First-principles data

Be2AlF7 (P312), temperature: 300, grain: 20 | r2SCAN | lattice contribution to the c-axis thermal conductivity at room temperature from Boltzmann transport theory at the r2SCAN level 9.22 W/(m K)
monoclinic Cu3TiTa3O11 (Cc, no. 9), temperature: 300 | r2SCAN | lattice contribution to the c-axis thermal conductivity at room temperature from Boltzmann transport theory at the r2SCAN level 2.11 W/(m K)
orthorhombic B2O3 (Pbcn, no. 60), temperature: 300 | r2SCAN | lattice contribution to the c-axis thermal conductivity at room temperature from Boltzmann transport theory at the r2SCAN level 83.61 W/(m K); vs measured: B2O3 (amorphous): thermal conductivity = 0.52 W/(m K) (298 K, hot-wire)
orthorhombic CuNb3O8 (Ibam, no. 72), temperature: 300 | r2SCAN | lattice contribution to the c-axis thermal conductivity at room temperature from Boltzmann transport theory at the r2SCAN level 2.51 W/(m K)
tetragonal Ag2InAlTe4 (I-4, no. 82), temperature: 300 | r2SCAN | lattice contribution to the c-axis thermal conductivity at room temperature from Boltzmann transport theory at the r2SCAN level 1.55 W/(m K)
tetragonal Hf2CoCuSn2 (P-4m2, no. 115), temperature: 300 | r2SCAN | lattice contribution to the c-axis thermal conductivity at room temperature from Boltzmann transport theory at the r2SCAN level 11.74 W/(m K)
NaGa3SnP4 (P3m1), temperature: 300 | r2SCAN+rVV10 | lattice contribution to the c-axis thermal conductivity at room temperature from Boltzmann transport theory at the r2SCAN level 1.81 W/(m K)
tetragonal Pb2MoO4 (P-4, no. 81), temperature: 300 | r2SCAN | lattice contribution to the c-axis thermal conductivity at room temperature from Boltzmann transport theory at the r2SCAN level 1.99 W/(m K)
orthorhombic YbMgB24C4 (Imm2, no. 44), temperature: 300 | r2SCAN | lattice contribution to the c-axis thermal conductivity at room temperature from Boltzmann transport theory at the r2SCAN level 37.65 W/(m K)
orthorhombic Cs2ZrBi2 (Ibam, no. 72), temperature: 300 | r2SCAN | lattice contribution to the c-axis thermal conductivity at room temperature from Boltzmann transport theory at the r2SCAN level 1.06 W/(m K)
tetragonal Be8GeSi2As2Se7 (P-4m2, no. 115), temperature: 300 | r2SCAN | lattice contribution to the c-axis thermal conductivity at room temperature from Boltzmann transport theory at the r2SCAN level 39.70 W/(m K) | r2SCAN gain in phonon thermal conductivity at room temperature with all elements monoisotopic 57.4 %
half-Heusler NbIrGe (F-43m), temperature: 300, grain: 20 | r2SCAN+rVV10 | lattice contribution to the c-axis thermal conductivity at room temperature from Boltzmann transport theory at the r2SCAN level 33.23 W/(m K)
monoclinic CsTlGe2Te4 (P2_1/c, no. 14), temperature: 300 | r2SCAN+rVV10 | lattice contribution to the c-axis thermal conductivity at room temperature from Boltzmann transport theory at the r2SCAN level 0.45 W/(m K)
trigonal Y3AgCuAuTe6 (P3, no. 143), temperature: 300 | r2SCAN | lattice contribution to the c-axis thermal conductivity at room temperature from Boltzmann transport theory at the r2SCAN level 0.46 W/(m K)
monoclinic ordered W0.5Mo0.5Te2 (Cm, no. 8), temperature: 300 | r2SCAN+rVV10 | lattice contribution to the c-axis thermal conductivity at room temperature from Boltzmann transport theory at the r2SCAN level 3.27 W/(m K)
Nd2Sn2O7 (Fd-3m), temperature: 300, grain: 20 | r2SCAN | lattice contribution to the c-axis thermal conductivity at room temperature from Boltzmann transport theory at the r2SCAN level 5.77 W/(m K)